Computed values

- TiAl2 [I41/amd], (001) surface, 18.2 Å film: vdW-DF-cx density of states within about 0.2 eV of the Fermi energy 0.457 states/eV per atom
- monoclinic NbMoS4 [Cm, monoclinic]: r²SCAN density of states within about 0.2 eV of the Fermi energy 0.461 states/eV per atom
- trigonal NbVC(11-20) surface [P3m1, trigonal], t_film = 4.5 Å: GGA-PBE density of states within about 0.2 eV of the Fermi energy 0.931 states/eV per atom
- cubic TiMg(110) surface [Pm-3m, cubic], t_film = 11.8 Å: PW91 density of states within about 0.2 eV of the Fermi energy 1.508 states/eV per atom
- BaNi2P2 [I4/mmm]: GGA-PBE density of states within about 0.2 eV of the Fermi energy 0.732 states/eV per atom
- orthorhombic VW2 [Fmmm, orthorhombic]: GGA-PBEsol density of states within about 0.2 eV of the Fermi energy 0.545 states/eV per atom, average band velocity magnitude at E_F 6.390 10⁵ m/s
- TiVSi4 [Amm2], (010) surface, 7.0 Å film: GGA-PBE density of states within about 0.2 eV of the Fermi energy 0.537 states/eV per atom
- cubic nickel disilicide(110) surface [Fm-3m, cubic], t_film = 11.5 Å: GGA-PBEsol density of states within about 0.2 eV of the Fermi energy 0.262 states/eV per atom
- full-Heusler CrCo2Si(110) surface, t_film = 5.9 Å: optB88-vdW density of states within about 0.2 eV of the Fermi energy 1.155 states/eV per atom, spin polarization near the Fermi level 49.37 %, maximum local spin moment 2.555 μ_B
- MgAg3, (111) film, about 7 Å thick, with Pb for the outermost Mg: GGA-PBEsol (remark: doubtful) density of states within about 0.2 eV of the Fermi energy 0.348 states/eV per atom
- nickel(311) surface, t_film = 14.5 Å: GGA-PBE density of states within about 0.2 eV of the Fermi energy 1.578 states/eV per atom, spin polarization near the Fermi level -79.56 %, maximum local spin moment 0.731 μ_B
- elemental tantalum, (111) film, approx. thickness 10 Å, Ti instead of the outermost Ta: GGA-PBE density of states within about 0.2 eV of the Fermi energy 1.434 states/eV per atom
- monoclinic Fe3Ni2(100) surface [C2/m, monoclinic], t_film = 5.7 Å: AM05 density of states within about 0.2 eV of the Fermi energy 1.117 states/eV per atom, spin polarization near the Fermi level -58.64 %, maximum local spin moment 2.667 μ_B
- monoclinic Ni3Sn2Sb2 [C2/m, monoclinic]: LDA density of states within about 0.2 eV of the Fermi energy 0.424 states/eV per atom, Hill-averaged shear modulus G_H 50.17 GPa, E_Hill 132.1 GPa
- cubic europium monotelluride(001) surface [Fm-3m, cubic], t_film = 12.7 Å: GGA-PBEsol (remark: doubtful) density of states within about 0.2 eV of the Fermi energy 0.740 states/eV per atom, spin polarization near the Fermi level 86.15 %
- MoCo2B4, (001) film, about 12 Å thick: LDA density of states within about 0.2 eV of the Fermi energy 0.401 states/eV per atom
- Mn2PdNi, (110) film, ca. 8 Å thick, in the ordered crystal's own setting, outermost Mn sites occupied by Co: GGA-PBE density of states within about 0.2 eV of the Fermi energy 1.034 states/eV per atom, spin polarization near the Fermi level -69.20 %, maximum local spin moment 3.533 μ_B
- Ti2ZrCN2 [I4mm], (110) surface, 8.7 Å film: r²SCAN density of states within about 0.2 eV of the Fermi energy 0.263 states/eV per atom
- tetragonal Mo5As4(110) surface [I4/m, tetragonal], t_film = 6.8 Å: GGA-PBE density of states within about 0.2 eV of the Fermi energy 0.871 states/eV per atom
- tetragonal LiAg [I41/amd, tetragonal]: revPBE density of states within about 0.2 eV of the Fermi energy 0.330 states/eV per atom, average band velocity magnitude at E_F 8.644 10⁵ m/s
- CrCo2Al [Fm-3m], (110) surface, 4.0 Å film: GGA-PBEsol density of states within about 0.2 eV of the Fermi energy 1.089 states/eV per atom, maximum local spin moment 0.000 μ_B
- orthorhombic TaMo(100) surface [Cmmm, orthorhombic], t_film = 9.6 Å: GGA-PBEsol density of states within about 0.2 eV of the Fermi energy 1.220 states/eV per atom
- L12 Ni3Fe(111) surface [Pm-3m, cubic], t_film = 6.0 Å: GGA-PBEsol density of states within about 0.2 eV of the Fermi energy 1.000 states/eV per atom, maximum local spin moment 2.911 μ_B
- cobalt monoaluminide, (100) film, around 8 Å in thickness, indices relative to the ordered structure's axes: WC density of states within about 0.2 eV of the Fermi energy 1.021 states/eV per atom, spin polarization near the Fermi level -34.96 %, maximum local spin moment 1.099 μ_B
- hexagonal ordered W0.25Mo0.75N [P-6m2, hexagonal]: GGA-PBE density of states within about 0.2 eV of the Fermi energy 0.354 states/eV per atom
- AuCuSnBi [P3m1], (11-20) surface, 8.9 Å film: r²SCAN density of states within about 0.2 eV of the Fermi energy 0.436 states/eV per atom
- GeSi4C [P3m1], (11-20) surface, 7.2 Å film: MS2 density of states within about 0.2 eV of the Fermi energy 0.176 states/eV per atom
- copper, (0001) film, approx. thickness 8 Å, Pd instead of the outermost Cu: r²SCAN density of states within about 0.2 eV of the Fermi energy 0.390 states/eV per atom
- tetragonal tungsten monophosphide(110) surface [I41md, tetragonal], t_film = 5.7 Å: WC density of states within about 0.2 eV of the Fermi energy 0.795 states/eV per atom
- rhombohedral sodium ferrite [R-3m, rhombohedral]: LDA density of states within about 0.2 eV of the Fermi energy 0.876 states/eV per atom, average band velocity magnitude at E_F 0.514 10⁵ m/s, spin polarization near the Fermi level -100 %, maximum local spin moment 0.929 μ_B; vs experiment: NaFeO2 (β, Pna21): ordered moment = 4.2 μB (for Fe, 290 K)
- PtNiGeSi, (110) film, film thickness ca. 7 Å, Miller indices {110} in the underlying tetragonal lattice, V substitution at the outermost Ge positions: GGA-PBEsol density of states within about 0.2 eV of the Fermi energy 0.834 states/eV per atom, spin polarization near the Fermi level 27.00 %, maximum local spin moment 0.964 μ_B
- CsCl-type ScAl: r²SCAN density of states within about 0.2 eV of the Fermi energy 0.357 states/eV per atom, average band velocity magnitude at E_F 5.074 10⁵ m/s